Calculated properties

| compound | symmetry | method | remark | highest optical phonon frequency at Γ [1/cm] |
|---|---|---|---|---|
| trigonal HgCdSTe | P3m1 | Stillinger-Weber (force field) | without LO-TO splitting | 347 |